Computed values

r²SCAN+rVV10 run on bare W(110) surface, full inhibitor layer of (dimethylamino)dimethyl(octyl)silane (bound by SiMe2(nOct)(NMe2) → SiC11H26N* + CH3*), surface cell area 1.48 nm², 1.3 molecules nm⁻² (remark: this form may be reached only by further steps) finished: mean length of the Si-W bonds to the surface = 2.74 Å, mean length of the N-W bonds to the surface = 2.27 Å, mean Bader charge of a molecule's largest adsorbed fragment = -0.45 e, change in the cell's dipole moment from the uninhibited surface (positive if its positive end points outward) = 1.45 e Å